Compound & Symmetry & System & Functional & Np Mössbauer isomer shift with respect to NpAl2 [mm/s] \\
\hline
K4NpO5 & P-1 & 237Np Mössbauer spectrum & r2SCAN & -56 \\